DFT results

crystal & system & method & remark & result \\
\hline
dried amorphous SiO2, with strained, exposed Si and 1.4 free OH per nm² & reaction O-H* + SiH3(NiPr2) → O-SiH3* + HNiPr2 (first ligand exchange), 1.45 nm² cell & HSE06-D3(BJ)//r²SCAN+rVV10 with a ωB97M-V cluster correction & not checked against measurements; a more strongly bound state lies off this path; may bind too strongly, as part of the slab is held; one patch of a glass that a learned potential made; the gas binds more strongly elsewhere, from where a barrier would be higher & initial-state adsorption energy ΔE_ads (negative if energetically favourable) -0.92 eV \\
Cl/Ge(111) & reaction GeH4(g) + Cl* → GeH3* + HCl(g) (exchange with a surface group; the two bonds swap partners) at a surface Ge atom, 1.25 nm² supercell & rev-vdW-DF2//r²SCAN+rVV10 & not checked against measurements & binding energy before reaction (negative if bound) -0.13 eV; overall reaction energy, from separated reactants to separated products -0.03 eV \\
slab of GaP(001)-2×2 with an adlayer of H atoms & reaction GaCl3(g) + H* → GaCl2* + HCl(g) (exchange with a surface group; the molecule's Cl atom bonds to the surface group's H atom, and the rest of the molecule stays on the surface) at a surface P atom, H:dimer ratio 1:1, 1.18 nm² cell & r²SCAN+rVV10 & not checked against measurements & initial-state adsorption energy ΔE_ads (negative if energetically favourable) -1.79 eV; energy of the separated products relative to the separated reactants 0.37 eV; reaction energy from isolated reactants to adsorbed products (before desorption) -0.08 eV; energy of desorption of the volatile reaction product 0.46 eV \\
otherwise H-covered Si(001)-2×1 & reaction GaCl3(g) → GaCl2* + Cl* (dissociative adsorption) at the two atoms of one dimer (bare Si and bare Si), 2.36 nm² cell & RPBE//r²SCAN+rVV10 & not checked against measurements & binding energy before reaction (negative if bound) -0.66 eV \\